Calculated properties

## CdInAsS [R3m], -0.75% uniaxial strain along [0001]
HSE06 hybrid DFT results
calculated E_gap: 0.92 eV

## ZrRhAu2 [P4/mmm]
DFT-LDA results
density of electronic states g(E) within roughly 0.2 eV on either side of the Fermi level: 1.029 states/eV per atom
average Fermi velocity: 2.383 10⁵ m/s

## ScHfGa₆ [P4/mmm]
DFT (PBEsol) results
electron-phonon resistivity at 300 K: 12.1 uOhm cm

## cubic antiperovskite Sr₃SiO [Pm3̄m]
SevenNet-l3i5 (machine-learned potential) results
Voigt–Reuss–Hill shear modulus: 24.85 GPa
Young's modulus E in the Hill approximation: 62.18 GPa
C11: 78.87 GPa
C12: 23.06 GPa
C44: 23.00 GPa
Poisson's ratio from the Hill-averaged bulk and shear moduli: 0.251

## Li₂Sr₂BrCl₅ [P1]
HSE06 hybrid DFT results
lowest q = 0 optical phonon frequency ν_opt (minus sign if imaginary): 36.28 cm-1

## Ti₂CuPdGa₂ [P6̄m2]
SCAN results
density of electronic states g(E) within roughly 0.2 eV on either side of the Fermi level: 0.727 states/eV per atom

## LaAsO₃ [R3m]
HSE06+BSE results
remark: doubtful
binding energy Eb of the lowest-energy direct exciton: 0.982 eV
lowest bright exciton energy: 4.535 eV
index of refraction n at a wavelength of 589 nm accounting for electron-hole attraction: 1.956

## Zr₄O₂SbS [P6̄m2]
SevenNet-0 (machine-learned potential) results
lowest q = 0 optical phonon frequency ν_opt (minus sign if imaginary): 43.59 cm-1

## W3Zn2CdIn6 [Fmmm]
HSE12 results
V/N: 18.3 Å3/atom

## InBiS₄ [P2/c]
DFT (PBEsol) results
V/N: 24.2 Å3/atom

## Na₂LaBiSe₄ [P2/m]
PET-OMat-S (machine-learned potential) results
elastic Debye temperature θD: 210.5 K

## Ti₂MoSn [Ama2]
DFT (PBEsol) results
enthalpy of formation: -0.30 eV per atom